crystal & space group & system & functional & remark & result \\
\hline
tetragonal AcFS & P4/nmm & V_{F} center & r2SCAN with HSE06 band edges & - & transition level ε(0/+1) measured from the VBM 2.71 eV; transition level ε(0/+1) measured down from the CBM 0.21 eV \\
alpha-neodymium metaborate & - & V_{B} center, 4e (0, 0.78, 0.25) & r2SCAN with HSE06 band edges & 4f levels left out & transition level ε(+2/+3) measured from the VBM 0.06 eV; transition level ε(+2/+3) measured down from the CBM 7.33 eV; transition level ε(+1/+2) measured from the VBM 0.50 eV; transition level ε(+1/+2) measured down from the CBM 6.88 eV; transition level ε(−3/−2) measured from the VBM 3.24 eV; transition level ε(−3/−2) measured down from the CBM 4.14 eV \\
wurtzite AlN & P63mc & Be on Al's site next to interstitial H & PBE0 & - & binding energy Eb (> 0 is attractive) for Be_{Al} (q = -1) + H_{i} (q = +1) ⇌ (Be_{Al}–H_{i}) (q = 0) 1.93 eV; binding energy Eb (> 0 is attractive) for Be_{Al} (q = -1) + H_{i} (q = -1) ⇌ (Be_{Al}–H_{i}) (q = -2) -0.48 eV \\
orthorhombic Ba2IrO5 & Pnma & neutral V_{Ba} center, Wyckoff 4c, x = 0.02, y = 0.25, z = 0.21, barium-rich & DFT (r2SCAN) & - & defect formation energy (no ionic relaxation) 8.82 eV \\
NbVO5 & Pnma & (100) surface, ending in O over V, from the bulk band edges & DFT (r2SCAN) & - & ionization potential (IP) 8.66 eV \\
trigonal ordered Mg0.2Zn0.8O & P3m1 & (11-20) surface, terminated by MgZn4O5 over MgZn4O5 & DFT (r2SCAN) & - & mean in-plane tensile surface stress -0.6 N/m \\
hexagonal CsErS2 & P6_3/mmc & vacancy-mediated Cs self-diffusion, ion charge: 1, path: the easiest & HSE06 on a learned potential's paths & - & activation barrier for hopping 0.48 eV \\
AlTi3N4 & Pm-3m & dilute Cr solute & DFT (r2SCAN) & it replaces Al; with a chemical potential of -2.23 eV for the replaced atom & solution energy referenced to the solute's elemental chemical potential -2.49 eV \\
defect chalcopyrite cadmium gallium selenide & I-4 & (1 1 2) surface, terminated by Se over 0.5 Se (out of 2 Se) and Se, from the bulk band edges & r2SCAN+rVV10 & - & ionization potential (IP) 6.72 eV \\
CuSnIrS4 & Imma & (101) surface, ending in half a plane of Sn over Cu & DFT (r2SCAN) & - & mean in-plane tensile surface stress 0.0 N/m \\
Al0.5Mn0.5B2 & P6/mmm & random alloy & DFT (r2SCAN) & - & mixing enthalpy 35.4 meV atom⁻¹; mixing enthalpy interaction parameter 0.425 eV per shared site; D_calc 4.16 g/cm3; V/V_Vegard − 1 1.9 % \\
α-quartz silicon dioxide & - & S_{O}-Na_{i} complex & hybrid DFT (HSE06) & S_O–Na_i(+3) may not be converged; the host may rearrange around S_O–Na_i(+3); shallow levels aren't counted & highest stable charge state 3 e \\
hexagonal CuEr3S7Sn & P6_3 & Mg_{Cu} center, at the allowed chemical potentials that minimize its formation energy & r2SCAN with HSE06 band edges & further charges may be stable & E_f(q = +1, EF = E_VBM) -0.29 eV; E_f(q = -1, EF = E_VBM) 3.84 eV \\
rhombohedral ClH2Y & R-3m & - & hybrid DFT (HSE06) & - & calculated energy band gap of an isolated layer 2.52 eV \\
cubic ordered Mg0.75Hg0.25Te & P-43m & (2 1 0) surface, terminated by a half layer of Mg over a half layer of Te, Mg (out of MgHg) and 2 Te, from the bulk band edges & hybrid DFT (HSE06) & - & CBM depth below vacuum 4.42 eV \\
tetragonal Bi2OSr4 & I4/mmm & (1 0 1) surface, terminated by SrO over Sr, from the bulk band edges & hybrid DFT (HSE06) & - & CBM depth below vacuum 0.88 eV \\
HgP2 & Pna21 & O on P's site, site 4a at 0.01 0.73 0.15, in the growth that favours it most & r2SCAN with HSE06 band edges & - & defect formation energy at mid-gap 1.93 eV \\
tetragonal STO & I4/mcm & Pd hopping between interstitial positions, tetragonal, q = +2 & DFT (r2SCAN) & - & 3D migration barrier 3.00 eV \\
double perovskite Ba2YBiO6 & Fm-3m & (111) surface, ending in half a plane of Bi over BaO3, from the bulk band edges & DFT (r2SCAN) & - & ionization potential (IP) 4.86 eV \\
tetragonal AgCd2GaTe4 & I-42m & neutral V_{Te} center, Te-rich & r2SCAN+rVV10 & - & formation enthalpy 2.60 eV \\
cubic ordered Mg0.75Hg0.25Se & P-43m & Li_{Hg} center & DD-RSH-CAM & further charges may be stable & transition level ε(−1/+1) measured from the VBM 0.79 eV; transition level ε(−1/+1) measured down from the CBM 2.25 eV \\
tetragonal Ba4CaMg & P4/mmm & (1 0 1) surface, terminated by Ba over Ba and, on the other side, terminated by Ba over CaMg & DFT (r2SCAN) & - & average surface energy 0.40 J/m2; azimuthally averaged mean surface stress (tensile > 0) 0.2 N/m \\
trigonal AlGeO3 & P-31m & (0001) surface, terminated by Ge over 3 O, from the bulk band edges & DFT (r2SCAN) & - & CBM depth below vacuum 2.39 eV \\
Cu2MnGeSe4 & Pmn21 & (110) surface, ending in MnSe over CuSe, from the bulk band edges & DFT (r2SCAN) & - & ionization potential (IP) 5.06 eV \\
tetragonal NiSi3Sr & I4mm & (1 0 1) surface, terminated by Si over Ni and, on the other side, terminated by Sr over Si and Si & DFT (r2SCAN) & - & average surface energy 1.21 J/m2; azimuthally averaged mean surface stress (tensile > 0) 1.6 N/m \\
orthorhombic O3TiY & - & (0 0 1) surface, terminated by 2 O over O, from the bulk band edges & hybrid DFT (HSE06) & - & ionization potential (IP) 3.05 eV \\
hexagonal molybdenum mononitride & P6_3/mmc & isolated Al solute atom & DFT (r2SCAN) & it replaces Mo; with a chemical potential of 0.0 eV for the replaced atom & solution energy referenced to the solute's elemental chemical potential -0.70 eV \\
orthorhombic As2GeK2 & Ibam & self-trapped hole (STH) & r2SCAN+rVV10 & no self-trapped carrier was found & self-trapping energy 0.00 eV \\
tetragonal ordered Cd0.5Zn0.5Te & I-42d & Al_{Zn} center, at the allowed chemical potentials that minimize its formation energy & r2SCAN+rVV10 with HSE06 band edges & - & defect formation energy at mid-gap 0.00 eV \\
strontium sulphide & - & vacancy-mediated Sr self-diffusion, rock-salt, q = -2 & RPA+ on HSE06's orbitals & not checked against measurements & migration energy for a nearest-neighbour jump of 4.27 Å 1.97 eV \\
Pt0.857Po0.143S2 & P-3m1 & randomly substituted solid solution & r2SCAN+rVV10 & - & mixing enthalpy 38.5 meV atom⁻¹; mixing enthalpy interaction parameter 0.944 eV per shared site; D_calc 7.22 g/cm3; V/V_Vegard − 1 1.9 % \\
m-hafnia & - & Mn_{Hf} center & hybrid DFT (HSE06) & - & transition level ε(−1/0) measured from the VBM 1.72 eV; transition level ε(−1/0) measured down from the CBM 3.99 eV; transition level ε(−2/−1) measured from the VBM 2.66 eV; transition level ε(−2/−1) measured down from the CBM 3.06 eV \\